Calculated properties

Ag12AlSn3 (space group P4/mmm)
functional: GGA-PBEsol
E_form: -0.04 eV/atom

K2HSBr (010) surface (space group P2_1/m, No. 11), 9.6 Å film
functional: MACE-MPA-0 (machine-learned potential)
surface energy: 0.24 J m⁻²

CoCu8 (101) surface (space group I4/mmm, No. 139), 9.7 Å film
functional: GGA-PBEsol
electronic density of states near the Fermi level (within about 0.2 eV): 0.789 states/eV per atom
spin polarisation near the Fermi level: -55.09 %
largest local magnetic moment (spin contribution): 1.421 μB

ordered MoSe1.5Te0.5 (space group C2/m, No. 12), two-dimensional structure, 1 layer
functional: r2SCAN+D3(BJ)
effective mass of electrons: 0.59 mₑ

Ge10Si3C3 (space group P3m1, No. 156), neutral germanium vacancy (site 3 of 10), 48-atom cell, from the pure elements
functional: r²SCAN
remark: doubtful: a label or description may not fit the structure that was computed
formation energy: 0.59 eV

Ca3IrAl3Si2 (space group P-62m, No. 189)
functional: HSE
remark: doubtful
electronic density of states near the Fermi level (within about 0.2 eV): 0.588 states/eV per atom

TiFe2Ir (space group F-43m, No. 216), neutral titanium vacancy, 32-atom cell, from the pure elements
functional: PET-OMat-S (machine-learned potential)
formation energy: 3.46 eV

FrNaH2 (space group P4/nmm, No. 129), neutral hydrogen interstitial, 32-atom cell
functional: DD-RSH-CAM
remark: doubtful: the cell's symmetry or starting geometry may have kept it from a lower structure
calculated largest energy gap near the Fermi level: 2.826 eV
calculated energy separation between the highest filled and lowest empty states: 2.826 eV
net spin magnetization integrated over the cell: 1 μB
largest local magnetic moment (spin contribution): 0.776 μB

LaAg3Al (100) surface (space group I4mm, No. 107), 8.6 Å film
functional: PET-OMAD-S (machine-learned potential)
surface energy: 0.96 J m⁻²

YCu2Sb2S2O4 (space group I4/mmm, No. 139), neutral antimony vacancy, 44-atom cell
functional: r2SCAN+D3(BJ)-ATM+SOC
electronic density of states near the Fermi level (within about 0.4 eV): 0.354 states/eV per atom

Rb2Cd2OSe2 (space group C2/m, No. 12), phosphorus at the selenium position, 1 in 8
functional: GGA-PBEsol
calculated largest energy gap near the Fermi level: 1.181 eV
calculated energy separation between the highest filled and lowest empty states: 0.000 eV

MnPt2Al (110) surface (space group P4/mmm, No. 123), 16.1 Å film
functional: PBEsol+DMFT
remark: not the ground state
largest screened d-shell local moment in the paramagnetic phase: 4.192 μB
highest instantaneous on-site magnetic moment of the d electrons: 4.257 μB

HfPdCu (110) surface (space group P4/mmm, No. 123), 7.1 Å film
functional: r2SCAN+SOC
remark: doubtful: it includes the strain energy of another functional's geometry
surface energy: 1.71 J m⁻²

Sc5CN4 (space group I4/m, No. 87), neutral scandium vacancy (next to 2 C and 4 N), 30-atom cell, from the pure elements
functional: GGA-PBEsol
formation energy: 8.92 eV

Y4AsTe3 (100) surface (space group I4/mmm, No. 139), 6.0 Å film
functional: r²SCAN
⟨dNN⟩: 2.960 Å
slab thickness d between the centres of the outermost atoms: 3.901 Å
shortest interatomic contact: 2.784 Å

rutile-type IrO2 (101) surface, 5.2 Å film
functional: r2SCAN+D3(BJ)
electronic density of states near the Fermi level (within about 0.2 eV): 0.541 states/eV per atom